Relaxed structures from a DFT study of the aqueous cleavage of the Zn-S bond of Zn(OH)(H2O)2-SH (a cluster model of ZnS) by HF; 3 further explicit waters

They can include metastable forms and fragments. Learned potentials proposed many of the starting structures.

The reactants' complex (1 F, 13 H, 6 O, 1 S and 1 Zn atoms, singlet), relaxed in B3LYP-D4 in a continuum of water:
22
pbc="F F F"
O 0.49 1.531 -1.521
Zn 1.734 0.405 -0.322
O 0.774 -1.383 -0.255
O 1.133 1.355 1.385
S 3.945 0.422 -0.814
F -1.278 0.847 1.865
O -1.954 1.029 -0.601
O -0.598 -1.656 2.024
O -1.352 -1.307 -1.906
H 0.536 1.303 -2.463
H 0.335 -1.536 0.63
H 0.023 -1.423 -0.911
H 0.159 1.177 1.626
H 1.658 1.131 2.169
H 4.034 -0.915 -0.96
H -1.773 0.979 0.387
H -0.468 1.417 -1.252
H -2.691 1.646 -0.723
H -0.065 -1.775 2.824
H -0.911 -0.71 2.05
H -1.746 -0.513 -1.475
H -1.987 -2.024 -1.758

The products' complex (1 F, 13 H, 6 O, 1 S and 1 Zn atoms, singlet), relaxed in B3LYP-D4 in a continuum of water:
22
pbc="F F F"
O 0.884 -0.943 1.807
Zn -0.538 -1.818 0.656
O -2.117 -0.651 1.157
O -0.029 -1.425 -1.243
S 1.708 1.781 0.58
F -0.83 -3.632 1.036
O -1.428 1.821 0.498
O 2.563 -0.724 -1.208
O -1.489 0.669 -2.025
H 1.69 -1.472 1.921
H -1.936 0.314 0.958
H -2.948 -0.872 0.708
H -0.543 -0.642 -1.597
H 0.936 -1.178 -1.305
H 2.355 2.148 1.704
H -0.456 1.944 0.683
H 1.186 -0.05 1.431
H -1.875 2.616 0.827
H 2.517 0.086 -0.642
H 2.945 -0.425 -2.047
H -1.079 1.236 -2.696
H -1.518 1.213 -1.205

An intermediate (1 F, 13 H, 6 O, 1 S and 1 Zn atoms, singlet), relaxed in B3LYP-D4 in a continuum of water:
22
pbc="F F F"
O 1.653 1.327 1.674
Zn -0.362 0.953 1.311
O -2.416 0.094 -1.752
O -0.004 -1.064 1.165
S -1.941 1.751 2.719
F -0.517 1.507 -0.565
O 1.462 0.576 -2.071
O -1.884 -2.179 -0.356
O 2.507 -0.663 0.082
H 1.949 2.214 1.414
H -1.753 0.686 -1.316
H -3.28 0.483 -1.546
H 0.88 -1.2 0.755
H -0.671 -1.536 0.587
H 2.18 0.683 1.131
H -1.486 1.078 3.796
H 0.697 0.939 -1.558
H 1.068 -0.001 -2.742
H -1.553 -2.847 -0.975
H -2.138 -1.402 -0.919
H 2.248 -0.295 -0.805
H 3.362 -1.104 -0.029

The products' complex (1 F, 13 H, 6 O, 1 S and 1 Zn atoms, singlet), relaxed in B3LYP-D4 in a continuum of water:
22
pbc="F F F"
O 0.896 0.697 -1.696
Zn 0.028 -0.179 0.034
O 1.98 -0.008 1.001
O -2.88 -2.099 0.815
S 1.373 3.667 -0.902
F -0.712 -0.999 1.681
O 0.728 -2.102 -0.737
O -1.79 -0.491 -1.07
O -0.583 1.779 0.62
H 1.142 1.66 -1.531
H 2.399 0.86 0.884
H 1.917 -0.13 1.962
H -2.091 -1.719 1.295
H -3.659 -1.741 1.268
H 2.429 3.408 -0.103
H 0.084 -2.815 -0.594
H 1.718 0.259 -1.969
H 1.538 -2.402 -0.294
H -1.646 -0.92 -1.928
H -2.35 -1.116 -0.54
H 0.02 2.481 0.223
H -0.54 1.909 1.58
